Computed values

At the r2SCAN+rVV10 level, orthorhombic NiTe2Zr in Cmce shows a ΔHf of -0.80 eV atom⁻¹. At the the study of a defect in HSE06 (with r2SCAN+rVV10's lattice and size correction) level, Mg at an interstitial site in monoclinic Ag2SSnTe3Zn in Cm shows a depth of the defect donor level from the conduction band edge (HSE06 hybrid functional) of 0.33 eV and a deepest defect transition level measured from the nearer of the VBM and CBM (HSE06) of 0.23 eV. At the r2SCAN level, tetragonal AlAuTi2 in I4/mmm shows a ΔHf of -0.52 eV atom⁻¹. At the r2SCAN+rVV10 level, orthorhombic EuGa2Te4 in Cccm (remark: the magnetic order is undecided) shows a magnetization M of 0.00 μB per atom. At the SCAN level, tetragonal Ag2Sr3 in P4/mbm shows a magnetization M of 0.00 μB per atom. At the r2SCAN level, the (011) surface of orthorhombic PdSn shows an electron work function of 4.43 eV. According to r2SCAN, cubic GeMgRh2 in Fm-3m has a shear modulus of 79 GPa and an E-modulus of 208 GPa. According to r2SCAN, B at an interstitial site in orthorhombic CNb3Si in Cmcm has a binding energy of a single interstitial B atom of -1.86 eV, an effective volume of one added boron atom of 7.9 Å^3 and a net cell magnetic moment change ΔM for one added B atom of 0.00 Bohr magnetons. At the r2SCAN level, Zn2TaN3 in P63mc shows a compression modulus of 161 GPa. According to r2SCAN, pyrochlore yttrium pyrogermanate in Fd-3m has a theoretical density of 5.91 g/cc, an energy relative to competing phases of -54 meV per atom and a cohesive energy of 6.09 eV atom⁻¹. At the r2SCAN+rVV10 level, a neutral Ag-site vacancy in tetragonal AgKSe in P4/nmm (silver-rich environment) shows an energy of formation of 0.68 eV. At the r2SCAN level, the (001) surface of La11LuY12O24(O2)12 in Cm shows a surface energy σ of 0.91 J/m2. At the r2SCAN level, Sc3VO6 in Ia-3 shows a volume per atom of 11.5 Å^3/atom. According to HSEsol, monoclinic PSb31Si16Zn16 in C2 has a ΔHf of -0.03 eV atom⁻¹. At the r2SCAN+rVV10 level, the (0001) surface of Rh3TlSnS2 in R-3m (remark: may be polar) shows a surface energy σ of 0.92 J/m2. According to r2SCAN+rVV10, rhombohedral Mg2SeTe in R3m has a shear modulus of 15 GPa and an E-modulus of 40 GPa. At the HSE06 level, La2Ta2O7Cl2 in C2/m shows a calculated bandgap of 4.54 eV. According to r2SCAN+rVV10, tetragonal Cu6Si2Zr in P4/mmm has a magnetization M of 0.00 μB per atom. At the PET-MAD, on structures that it relaxed and DFT didn't level, the (100) surface of tetragonal B2Ru5TaZr2 in P4/mbm (remark: on the Zr side of (100), with the saddle 1.97 eV below the gas) shows a MLIP activation barrier Ea for CO dissociation from the gas phase at MLIP-optimized geometries of 0.00 eV. At the DD-RSH-CAM with spin-orbit coupling level, tetragonal BeTe2Zn in I-42d shows a calculated smallest vertical gap relative to the band gap Eg, both from DD-RSH-CAM of 0.00 eV. At the r2SCAN+rVV10 level, a neutral S-site vacancy in tetragonal Ga2GeS in I-42d (sulfur-rich environment) shows an energy of formation of 3.60 eV. At the HSE06 level, monoclinic Br3CdK in C2/c shows a calculated bandgap of 2.66 eV. At the r2SCAN+D4 level, tetragonal NbSeTa in P4/nmm shows a theoretical density of 10.27 g/cc, an energy relative to competing phases of -9 meV per atom and a Fermi-level density of states of 0.59 per eV per atom. At the r2SCAN level, the (021) surface of orthorhombic In2LaPd in Cmcm shows an electron work function of 3.41 eV.